Computed values

crystal	system	method	remark	quadrupole coupling C_Q of ⁷¹Ga [MHz]	field-gradient asymmetry η
amorphous InGaZnO4 quenched at 3 K/ps	Ga atom (neighbours O at 1.81, 1.84 and 1.92 Å; H at 1.64 Å; nearest metal Zn at 3.05 Å; 1.64 Å from the defect) at an O vacancy holding two H (charge 0; as two H on metals; the missing O was bonded to 1 In, 1 Ga and 2 Zn; nearest metals Ga at 1.9 Å, Zn at 2.2 Å, In at 2.4 Å, Zn at 2.5 Å and Ga at 3.5 Å)	LAK on r2SCAN geometries	such values missed their lab check; a learned potential made the glass	-15.0	0.30